DFT results

* Ir4Sc3Ti (space group P4/mmm, #123), (1 1 0)-oriented surface, 10.9 Å slab: HISS (remark: doubtful: it includes the strain energy of another functional's geometry) surface energy per unit area 2.3 J/m^2
* AlCa2Ga3Ni4 (space group C222, #21): r²SCAN-L DOS near E_F (about ±0.4 eV) 0.586 states/eV per atom